YZrN2 (P4/mmm)
functional: PET-OMat-S (machine-learned potential)
lowest ω_opt(Γ) (< 0 if imaginary): 195.7 cm^-1